## CrIr5 (Amm2), neutral Cr-on-Ir antisite (site 1 of 5), 36-atom cell
DFT (PBEsol) results
average DOS within approximately ±0.4 eV of the Fermi level: 0.883 states/eV per atom

## NiPo (P6_3/mmc)
DFT-LDA results
average DOS within approximately ±0.4 eV of the Fermi level: 0.696 states/eV per atom

## Fe2Pt (Pnma), neutral B interstitial, 24-atom cell
r2SCAN meta-GGA results
average DOS within approximately ±0.4 eV of the Fermi level: 0.651 states/eV per atom
spin polarization near E_F: -57.62 %
total spin magnetic moment of the cell: 49 μB
largest single-site spin moment (m_max): 3.142 μB

## GaAl3N2As2 (Cmm2)
r2SCAN meta-GGA results
average DOS within approximately ±0.4 eV of the Fermi level: 0.135 states/eV per atom

## LaCu2Bi2S2O4 (C2/m)
r2SCAN+D3(BJ)-ATM results
average DOS within approximately ±0.4 eV of the Fermi level: 0.358 states/eV per atom

## L12 AuCu3
DFT (PBEsol) results
average DOS within approximately ±0.4 eV of the Fermi level: 0.280 states/eV per atom

## VPd6Au2 (C2/m)
DFT (PBEsol) results
average DOS within approximately ±0.4 eV of the Fermi level: 1.007 states/eV per atom
spin polarization near E_F: 19.85 %
largest single-site spin moment (m_max): 0.708 μB

## Ba4Mg2RhCu (P-6m2), neutral Cu vacancy, 32-atom cell
r2SCAN+D3(BJ)+SOC results
average DOS within approximately ±0.4 eV of the Fermi level: 0.857 states/eV per atom

## Zr4NiBi2 (I4/mcm)
vdW-DF3-opt2 results
average DOS within approximately ±0.4 eV of the Fermi level: 1.034 states/eV per atom

## ordered Zr0.5Ti0.5Se2 (P2/m), rhodium on the zirconium site, 1/4 substitution
rVV10 results
average DOS within approximately ±0.4 eV of the Fermi level: 0.289 states/eV per atom

## Sc4IrCu2Al (R-3m), zinc on the copper site, 1/8 substitution
HISS results
average DOS within approximately ±0.4 eV of the Fermi level: 0.443 states/eV per atom

## Ta3W2N5 (Amm2), neutral tantalum vacancy (site 3 of 3), periodic cell with 50 atoms
r2SCAN+SOC results
average DOS within approximately ±0.4 eV of the Fermi level: 0.265 states/eV per atom

## full-Heusler Co2FeAl, vanadium on the cobalt site, 1/16 substitution
DFT-LDA results
remark: doubtful
average DOS within approximately ±0.4 eV of the Fermi level: 0.685 states/eV per atom
spin polarization near E_F: -26.97 %
total spin magnetic moment of the cell: 34.96 μB
largest single-site spin moment (m_max): 2.604 μB

## YAlSn2 (P4/mmm), neutral Y-on-Sn antisite, 32-atom cell
HSE06 hybrid DFT results
average DOS within approximately ±0.4 eV of the Fermi level: 0.429 states/eV per atom

## Co3NiPt4Se16 (P1)
DFT (PBEsol) results
average DOS within approximately ±0.4 eV of the Fermi level: 0.378 states/eV per atom

## Ta3NbPt5 (Imm2)
vdW-DF-cx results
average DOS within approximately ±0.4 eV of the Fermi level: 0.887 states/eV per atom

## TiCu2Al (Fm-3m), palladium on the copper site, 1/16 substitution
r2SCAN meta-GGA results
average DOS within approximately ±0.4 eV of the Fermi level: 0.397 states/eV per atom

## Zr3AlS (Cmcm)
HSE12s+SOC results
average DOS within approximately ±0.4 eV of the Fermi level: 0.548 states/eV per atom

## TaRh6Pt5 (Cmmm), neutral Ta-on-Pt antisite (site 2 of 3), 36-atom cell
DFT (PBEsol) results
average DOS within approximately ±0.4 eV of the Fermi level: 1.051 states/eV per atom

## WMo9Ge4Si2 (P1), Sn substituting for Si (next to 10 Mo), 1 in 4
r2SCAN meta-GGA results
average DOS within approximately ±0.4 eV of the Fermi level: 0.614 states/eV per atom

## ZnV2O4 (I41/amd), Sn substituting for V, 1 in 8
HSE06 hybrid DFT results
remark: doubtful: the run may have ended in a false, metastable or unconverged electronic or spin state
average DOS within approximately ±0.4 eV of the Fermi level: 0.058 states/eV per atom
spin polarization near E_F: 99.75 %
largest single-site spin moment (m_max): 1.797 μB

## LaB2 (P6/mmm)
LDA (VWN) results
average DOS within approximately ±0.4 eV of the Fermi level: 0.573 states/eV per atom

## Ni8Cu3 (C2/m), neutral interstitial nitrogen, periodic cell with 33 atoms
DFT (PBEsol) results
average DOS within approximately ±0.4 eV of the Fermi level: 1.338 states/eV per atom
spin polarization near E_F: -38.18 %
total spin magnetic moment of the cell: 8.812 μB
largest single-site spin moment (m_max): 0.587 μB

## NbMo4Pt2Cu (P-4m2), neutral niobium-on-platinum antisite defect, periodic cell with 32 atoms
AM05 results
average DOS within approximately ±0.4 eV of the Fermi level: 0.764 states/eV per atom

## Hf6NiSe2 (P31m)
r2SCAN meta-GGA results
average DOS within approximately ±0.4 eV of the Fermi level: 0.547 states/eV per atom

## HfW2TiO8 (Immm)
DFT (PBEsol) results
average DOS within approximately ±0.4 eV of the Fermi level: 0.346 states/eV per atom

## B2 ScPd
HSE06 hybrid DFT results
average DOS within approximately ±0.4 eV of the Fermi level: 0.478 states/eV per atom

## TaWMo2N4 (C2), neutral Mo vacancy (site 2 of 2), 24-atom cell
r2SCAN+SOC results
average DOS within approximately ±0.4 eV of the Fermi level: 0.300 states/eV per atom

## Mn4IrPt3Sn4 (P-43m)
r2SCAN meta-GGA results
average DOS within approximately ±0.4 eV of the Fermi level: 0.565 states/eV per atom
spin polarization near E_F: -21.34 %
isotropic shear modulus μ (Hill approximation): 30.41 GPa
polycrystalline Young's modulus (Hill): 83.89 GPa
largest single-site spin moment (m_max): 4.134 μB
enthalpy of mixing ΔH_mix from the F-43m end members MnPtSn and MnIrSn: 1.019 meV atom⁻¹

## L12 VPt3
TM results
average DOS within approximately ±0.4 eV of the Fermi level: 0.933 states/eV per atom
spin polarization near E_F: 65.25 %
largest single-site spin moment (m_max): 1.448 μB
experimental value: VPt3 (phase not stated): ordered moment = 1 μB (for V, 1.7 K, atomically ordered)

## Sc2Ni2Se7 (Fd-3m)
mBEEF results
average DOS within approximately ±0.4 eV of the Fermi level: 0.360 states/eV per atom

## Pt5AgSi (P4/mmm), gallium on the silicon site, 1/4 substitution
optB88-vdW results
average DOS within approximately ±0.4 eV of the Fermi level: 0.753 states/eV per atom